Calculated properties

Crystal & Space group & System & Theory & Remark & Result \\
\hline
orthorhombic Ti$_2$Nb$_3$ZrGe$_4$ & Amm2, orthorhombic & - & DFT-r2SCAN & - & ρ 7.446 g/cm^3; average nearest-neighbor distance ⟨d$_{NN}$⟩ 2.606 Å; unit-cell edge length a 3.617 Å; cell length b 9.624 Å; unit-cell edge length c 9.690 Å; average distance between Zr and its 6 nearest neighbours 2.743 Å \\
Y3Ru2Au & P4/mmm & - & SevenNet-l3i5 (machine-learned potential) & - & Hill shear modulus 28.39 GPa; Hill-averaged Young's modulus 78.23 GPa; C$_{11}$ 152.8 GPa; C$_{12}$ 87.75 GPa; C$_{13}$ 85.09 GPa; C$_{33}$ 138.0 GPa \\
MnTeMoO6 & - & sheet & DFT-HSE06 & - & calculated largest energy gap near the Fermi level 3.396 eV; calculated highest occupied to lowest unoccupied eigenvalue gap 3.396 eV; largest single-site spin moment (m$_{max}$) 4.425 μB \\
rhombohedral PbHgO$_3$ & R$\bar{3}$, rhombohedral & - & DFT (LDA) & - & calculated band gap 0.00 eV \\
VSnS2Se2 & Pm & Bi substituting for Sn (next to 1 S and 5 Se), 25% Bi & rVV10 & - & DOS near E$_F$ (about ±0.4 eV) 0.516 states/eV per atom; DOS spin polarization near E$_F$ 31.45 %; total spin magnetic moment of the cell 2.071 μB; largest single-site spin moment (m$_{max}$) 0.622 μB \\
Ag3SbS2Se2 & C2 & Br substituting for S, 1 in 8 & BLYP & doubtful: it includes the strain energy of another functional's geometry & substitution energy -0.50 eV \\
tetragonal Al$_2$FeVMn$_4$ & P4/mmm, tetragonal & - & DFT-PBEsol & doubtful: the cell and its end members may not have kept one structure & mixing enthalpy with respect to Fm$\bar{3}$m Mn$_2$FeAl and Fm$\bar{3}$m Mn$_2$VAl -23.34 meV/atom \\
rhombohedral AlGaFe$_3$ & R$\bar{3}$m, rhombohedral & - & DFT-r2SCAN & doubtful: it includes the strain energy of another functional's geometry & formation enthalpy -0.07 eV per atom \\
tetragonal IrNb$_8$(110) & I4/mmm, tetragonal & 6.8 Å thick film & DFT-r2SCAN & - & work function 4.58 eV \\
monoclinic Ga$_2$Co$_4$Ca$_3$(010) & C2/m, monoclinic & 4.1 Å thick film & r2SCAN+SOC & doubtful: it includes the strain energy of another functional's geometry & γ$_{surf}$ 1.07 J m-2 \\
Ba4Zn2As2BiSb & Pm & - & DFT (LDA) & doubtful: it includes the strain energy of another functional's geometry & formation enthalpy -0.87 eV per atom \\
monoclinic InSbS$_4$ & P2/m, monoclinic & free-standing 2D crystal, 2L & DFT-HSE06 & - & electron affinity (EA) 5.77 eV \\
tetragonal Al$_5$Ni$_2$Ti(100) & I4/mmm, tetragonal & 7.8 Å thick film & r2SCAN+rVV10 & - & work function 4.60 eV \\
monoclinic Al$_3$Ga$_2$Zn$_2$(100) & C2/m, monoclinic & 11.4 Å thick film & DFT-r2SCAN & - & γ$_{surf}$ 0.81 J m-2 \\
hexagonal Au$_2$Sr$_2$PAs(11$\bar{2}$0) & P$\bar{6}$m2, hexagonal & 4.4 Å thick film & TASK & - & ionization energy 3.33 eV \\
VHfS$_2$Se$_2$ & - & chromium at the vanadium position in a sheet, 1 out of 6 & DFT-r2SCAN & - & DOS near E$_F$ (about ±0.4 eV) 0.344 states/eV per atom; DOS spin polarization near E$_F$ 76.19 %; total spin magnetic moment of the cell 7.415 μB; largest single-site spin moment (m$_{max}$) 2.807 μB \\
orthorhombic BiNa$_2$Rb(010) & Pmmn, orthorhombic & 10.8 Å thick film & PET-OMat-S (machine-learned potential) & - & γ$_{surf}$ 0.23 J m-2 \\
tetragonal BiMg$_8$(100) & I4/mmm, tetragonal & 9.7 Å thick film & WC & doubtful: it includes the strain energy of another functional's geometry & γ$_{surf}$ 0.82 J m-2 \\
triclinic Pb$_2$NaLiBr$_4$Cl$_2$ & P1, triclinic & - & DFT-PBEsol & - & formation enthalpy -1.34 eV per atom \\
tetragonal Cu$_3$Pt & I4/mmm, tetragonal & gold at the copper position (site 2 of 2), 1 out of 24 & DFT-HSE06 & - & substitution energy 0.35 eV \\
In4Al3N7 & I-4m2 & - & r2SCAN+rVV10 & - & formation enthalpy -0.73 eV per atom \\
monoclinic CoCl$_3$ & C2/m, monoclinic & - & rVV10 & - & V/N 20.4 Å^3/atom \\
tetragonal Al$_3$NiRhPt & I4/mmm, tetragonal & - & DFT-PBEsol & doubtful: the cell and its end members may not have kept one structure & mixing enthalpy with respect to P4/mmm Rh$_2$NiAl$_3$ and P4/mmm Pt$_2$NiAl$_3$ -5.026 meV/atom \\
cubic Ag$_3$Te & Pm$\bar{3}$m, cubic & - & DFT-r2SCAN & doubtful & DOS near E$_F$ (about ±0.4 eV) 0.210 states/eV per atom \\